crystal; symmetry; method; calculated band gap with spin-orbit coupling [eV]; density [g/cm³]; energy above competing phases [meV/atom]
Pb7CdZr4Ti4O24; Fmm2; r2SCANh; 3.31; 7.74; 57